Simulation summary

SrAu2In (R-3m) by LDA -> density of states within about 0.4 eV of the Fermi energy 0.453 states/eV per atom
MgTi2Ir2, thin (101)-oriented layer, thickness t ≈ 11 Å (ordered-cell indices), Ru substitution at the outermost Ir sites by HSE06 -> density of states within about 0.2 eV of the Fermi energy 0.424 states/eV per atom
SnSbTe3 (P21/m), Sb-site Si, site fraction 1/8 by rVV10 -> density of states within about 0.4 eV of the Fermi energy 0.502 states/eV per atom
RuCu3Al6 (P3m1) by SG4 -> density of states within about 0.4 eV of the Fermi energy 0.222 states/eV per atom